DFT results

We ran r2SCAN+rVV10 on a single platinum adatom at the B-type step edge, with its triangular microfacet, on osmium (0001) and found that its d(Os)_min at the bottom of the step is 2.57 Å, its Bader atomic charge at the step foot is -0.39 e and its Hirshfeld local magnetic moment magnitude at the bottom of the step is 0.00 μB.